Calculated properties

Formula & Symmetry & Case & Functional & Remark & Result \\
\hline
Cl-terminated Si(001)-2×1 (except at the reaction site) & - & reaction AsH2C(CH3)3(g) → AsHC(CH3)3* + H* (dissociative adsorption) at the two atoms of one dimer (bare Si and bare Si), cell area 2.36 nm² & transition-state theory on HSE06-D3(BJ)//r2SCAN+rVV10 with a ωB97M-V cluster correction & r2SCAN+rVV10 missed its lab check on barriers & base-10 logarithm of the forward reaction rate constant (s⁻¹) from the adsorbed complex at 400 °C 5.5; base-10 logarithm of the forward reaction rate constant (s⁻¹) from the adsorbed complex at 600 °C 7.2; base-10 logarithm of the forward reaction rate constant (s⁻¹) from the adsorbed complex at 800 °C 8.3; base-10 logarithm of the forward reaction rate constant (s⁻¹) from the adsorbed complex at 1000 °C 9.1 \\
anatase TiO$_2$ co-doped with 2 Y and 1 Mo on Ti sites per 8 formula units & - & lowest in energy of the arrangements tried, cell shape and volume relaxed, space group P1, parent anatase cell axes with a ≤ b & r2SCAN+rVV10 & not checked against measurements; the anatase cell is partly reconstructed; includes local shifts around the defects & mean Ti polar displacement ⟨u$_a$⟩ 0.003 Å; mean Ti polar displacement along the b axis 0.124 Å; average c-axis polar displacement of titanium atoms 0.014 Å \\
the aqueous equilibrium [TeO2(OH)(H2O)]⁻ ⇌ [TeO2(OH)2]²⁻ + H⁺ & - & - & r2SCAN-D4/SMD//B3LYP-D4 with 12 explicit outer waters & the same calculation in ωB97M-V/SMD missed its lab check; the method's mean absolute error on like measurements is 2.6 log units & pKa (25 °C) 10.1 \\
gaseous ZrCl3I⁺ & - & doublet, cation of: trichloroiodozirconium & ωB97X-D3(BJ) & - & ZPE correction 0.118 eV; lowest harmonic frequency 29 cm^-1; highest ν$_{harm}$ 486 cm^-1 \\
a-Al$_2$O$_3$ with OH coverage of 7.2 nm⁻² & - & C atom (in C2F3O2; bonded to 2 O and C) of reacted CF3COOH (split into C2F3O2 (on Al) and H (on O)), areal coverage of 0.90 per square nanometer & r2SCAN+rVV10 & one small patch, and a learned potential made the glass; the surface is metastable, as it has a lower form; other products may be lower & d$_{min}$(C–O) 1.24 Å; length of the longest carbon–oxygen bond 1.26 Å; r(C-C) 1.55 Å; height h above the top non-H atom of the adsorbate-free slab 0.7 Å \\
amorphous InGaZnO_x (In/Ga/Zn molar ratio 10/1/1) & - & In atom (with a share of the trapped electrons; neighbours O at 2.07, 2.17 and 2.32 Å; nearest metal Zn at 2.65 Å; 2.45 Å from the defect) at interstitial H (charge -1; as a hydroxyl; nearest metals In at 2.4 Å, In at 2.5 Å, In at 2.6 Å, In at 2.9 Å and In at 3.1 Å) & DFT-r2SCAN & such values missed their lab check, which had only other elements; a learned potential made the glass; it may ionize in a larger cell; metals trap two of the electrons, and in HSE06 such forms are almost never as stable as charge +1 & ¹¹⁵In C_Q 305 MHz; asymmetry η$_Q$ of the quadrupole coupling tensor 0.75 \\
the (-101) surface of monoclinic (P21/c) HfO2 & - & with water at a chemical potential of -1.5 eV from a free molecule's energy at 0 K, lowest termination found & r2SCAN+rVV10 & not checked against measurements & water coverage 5.8 H2O per nm² \\
monoclinic indium gallium zinc oxide & P2/m, No. 10 & vacancy on the Zn sublattice (V$_\text{Zn}$), ordered-cation model, N↑ − N↓ equivalent to 1 μB at q = +1 and 0 μB at q = 0 & DFT-r2SCAN & one charge is never the lowest (negative U); this method missed its lab check & trap level E$_t$ − E$_v$ (+/0) 0.32 eV; donor ionization energy (+/0) 1.47 eV \\
Bi-segregated Cu(111)/Ru(0001) coincidence interface & - & Γ = 1/0.72 atoms/nm², 13:12 interface supercell, twisted by 16.1°, Ru lattice strained -2.7% and -2.7% & DFT-PBEsol & not checked against measurements; an idealized interface, with no sites tried inside the Ru & min E$_{seg}$ vs. substitutional solute in bulk Cu (E$_{seg}$ < 0: segregation favored) -0.40 eV \\
GaN/Si$_3$N$_4$ heterostructure formed on the polar surfaces of GaN & - & N atom (bonded to 4 Ga at 1.95 to 1.98 Å; 1.2 Å into the GaN from the interface at the Ga face (0001) of GaN) in a stack & HSE06 ΔSCF & atoms' shifts narrowly missed their lab check; one small model of the interface & N 1s XPS peak shift toward higher binding energy from the average position inside the GaN 0.00 eV \\
the reaction HCHO* → HCO* + H* on Rh(111) & - & - & rev-vdW-DF2 & - & carbon-hydrogen distance in the activated complex (bond being broken) 1.40 Å; magnitude of the TS imaginary frequency with the slab atoms held fixed 443 cm^-1; q$_{Bader}$(ads) at the TS -0.38 e; zero-point energy correction to the forward activation energy -0.14 eV \\
polar o-phase Hf$_{0.5}$Zr$_{0.5}$O$_2$ (Pca2_1) doped with Sc on 6.25% of cation sites, with 1.56% of the O sites vacant for charge compensation and a further 3.12% vacant uncompensated & - & zero pressure, one Hf$_{15}$Zr$_{15}$Sc$_2$O$_{61}$ SQS & DFT (LDA) & not checked against measurements & a-axis length 5.187 Å; cell length b 4.992 Å; lattice parameter c 5.008 Å \\
reaction H$_2$O$_2$ + Sn(OH)$_3$(OSi(OH)$_3$) → Sn(OH)$_3$(OOH) + Si(OH)$_4$ in aqueous solution & - & 1 M in pure H2O, no dissociation, no explicit solvent waters & ωB97M-V/C-PCM//B3LYP-D4 & checked against only a few measurements & change in Gibbs energy on reaction at 25 °C 15.3 kJ mol⁻¹ \\
3C-SiC & F-43m & Pt on C's site & DFT-HSE06 & spin-orbit coupling matters here, and is left out; less sure for a partly filled d or f shell; a charge may not be stable & trap level E$_t$ − E$_v$ (2+/+) 1.82 eV; trap depth E$_c$ − E$_t$ (2+/+) 0.40 eV; trap level E$_t$ − E$_v$ (+/0) 2.02 eV; donor ionization energy (+/0) 0.21 eV \\
the gas-phase dissociative ionization e⁻ + MoO(acac) → MoO + acac⁺ (rearranged) + 2 e⁻ & - & acac: acetylacetonato & B2GP-PLYP-D3(BJ)//ωB97X-D3(BJ) & not checked against measurements; a ground state's spin is unsure & thermochemical onset at 0 K 13.66 eV \\
the fifth intermediate in the aqueous cleavage of the Si-N bond of Si(NH2)2-NH in the ring Si(NH2)2NH(SiH2NH)2 (a cluster model of silicon nitride) by acid hydrolysis with H3O⁺ & - & 3 further explicit waters, etchant at 1 mol/L, associative path; at this point: adduct & B3LYP-D4/C-PCM & - & r(Si–N_leaving) 1.880 Å; Si-O bond length (entering group) 1.583 Å; angle subtended at the central atom by the added group and the leaving group 120 degrees \\
amorphous Al2O3 on amorphous InGaZn4O7 & - & O vacancy with added 2 H (charge +4; 0.3 Å into the amorphous InGaZn4O7 from the interface; nearest its centre are O at 0.6 Å, H at 1.5 Å and Zn at 1.8 Å) in a stack & PBEsol on HSE06 geometries & atoms' shifts narrowly missed their lab check; one small model of the interface; includes a wider rearrangement of the stack; atoms move off their sites; the passivant doesn't stay bonded at the defect & change in O 1s binding energy on introducing the defect (initial-state model, single atom, lower in value of 2 kinds of site 3.3 Å from the defect centre) 0.65 eV; defect-induced initial-state O 1s binding-energy shift for one atom 3.3 Å from the defect center (higher-valued of 2 site types at that distance) 1.35 eV; defect-induced O 1s XPS binding energy shift in the initial-state approximation, averaged over the 2 atoms forming the lower-valued of 2 sets located 3.7 Å from the center of the defect 0.93 eV; defect-induced initial-state O 1s binding-energy shift for one atom 3.7 Å from the defect center (higher-valued of 2 site types at that distance) 1.01 eV; defect-induced In 3d core-level binding-energy shift without final-state effects, for an individual atom 3.9 Å from the defect centre 1.02 eV; defect-induced O 1s core-level binding-energy shift without final-state effects, for an individual atom 4.0 Å from the defect centre 0.59 eV \\
an isolated pair of neutral Li and Ni atoms & - & lowest electronic state found, relative to the separate atoms & scalar-relativistic LDA & not checked against measurements & interaction energy ΔE$_{int}$ at 0.07 Å 10357.2 eV; interaction energy ΔE$_{int}$ at 0.1 Å 6075.9 eV; interaction energy ΔE$_{int}$ at 0.125 Å 4251.1 eV; interaction energy ΔE$_{int}$ at 0.15 Å 3114.3 eV; interaction energy ΔE$_{int}$ at 0.2 Å 1800.6 eV; interaction energy ΔE$_{int}$ at 0.25 Å 1105.5 eV \\
bare NiSi(010), in the setting Pnma, whose b is the shortest axis & - & surface Ni atom (bonded to 4 Si, and to Cl of the adsorbate; 0.1 Å above the adsorbate-free surface's top heavy atom) beside reacted BCl3 (split into BCl2 (on Ni and Si) and Cl (on Si)), coverage 0.89 per nm² & RPBE ΔSCF on r2SCAN+rVV10 geometries & its lab check passed, but had no case like this; the thin slab distorts; the surface is metastable, as it has a lower form; other products may be lower & Ni 2p3/2 chemical shift referenced to the substrate's own Ni 2p3/2 line -0.96 eV \\
dissociation of adsorbed SiCl$_2$I into SiCl$_2$* and I* on Si-terminated t-MoSi$_2$(112) (tetragonal) & - & - & harmonic transition-state theory on optB88-vdW//rev-vdW-DF2 & the same calculation in rev-vdW-DF2 missed its lab check on barriers & lg(k$_{fwd}$/s⁻¹) at 200 °C 9.8; lg(k$_{fwd}$/s⁻¹) at 300 °C 10.3; lg(k$_{fwd}$/s⁻¹) at 400 °C 10.6; log₁₀(k_−1/s⁻¹), reverse step, per site with θ = 1 for each reacting adsorbate, T = 300 °C 7.3 \\
an isolated pair of neutral Ru and In atoms & - & lowest electronic state found, spin-unrestricted & scalar-relativistic PBE0 & unlike r2SCAN's & N↑ − N↓ at 1.8 Å separation 1 \\
Mo(110), with half a layer of O in threefold hollows (2×1) & - & reaction H2O → OH* + H* (dissociative adsorption), 1.12 nm² cell & rev-vdW-DF2//r2SCAN+rVV10 & r2SCAN+rVV10 missed its lab check on barriers & ΔE‡ (from the adsorbed state) 0.35 eV; apparent barrier referenced to separated reactants -0.32 eV; ΔE‡_rev 0.49 eV \\
HfSi & Pnma & (111) surface, outer planes as cut: Hf/Si/Si/Hf at depths of 0.0/0.7/1.0/1.7 Å, axes: 6.9 × 3.8 × 5.2 Å & optB88-vdW//rev-vdW-DF2 & not checked against measurements & work function Φ 3.74 eV \\
substrate-free ZrO$_2$ film 4 cation layers thick, cut parallel to the (001) plane of the antipolar Pbca crystal & - & pristine surface, indexed using lattice parameters 10.1, 5.3 and 5.1 Å & r2SCAN+rVV10 & not checked against measurements; it may have no barrier to the lower form; only metastable & surface formation energy (mean of both faces) 2.00 J/m^2; energy with respect to the bulk monoclinic (P21/c) phase 848.0 meV per cation; energy relative to the most stable structure found for this film 74 meV per cation; abs. face-to-face vacuum-level offset 0.00 eV \\